First-principles data

ordered GeS₀.₂₅Se₀.₇₅ in #36 / rev-vdW-DF2 / electron effective mass: 0.25 m_e
MnFe₃Sn₂F₁₂ in #5 / r2SCAN / magnetic moment: 0.9 μB/atom
chalcopyrite silver aluminium diselenide, tellurium substituting for selenium (Te_Se), 1 in 16 / HSE06 / lattice constant a: 6.038 Å / lattice constant c: 11.04 Å / mean distance from the doped site to its 4 nearest neighbours: 2.677 Å / change in volume per atom: 1.413 %
Au₅Cu₄Ga₂ in #12, (1 0 0) slab, 4.3 Å film / HSE06 (remark: doubtful) / density of states within about 0.2 eV of the Fermi level: 0.211 states/eV per atom
ilmenite-type calcium metastannate / PBEsol / formation energy: -2.3 eV/atom
Sc₂NiIn₂Sn₄ in #65, (1 1 0) slab, 12.4 Å film / LDA / work function: 4.2 eV
Co₂GaGe₂ in #164, (0001) slab, 4.7 Å film / MACE-MPA-0 (machine-learned potential) / surface energy: 1.0 J/m2
U₂Pd₂Sn in #127 / PBEsol / formation energy: -0.1 eV/atom